DFT results

ordered ScI0.5Br1.5 in C2/m by r2SCAN+rVV10 -> volume 29 Å^3/atom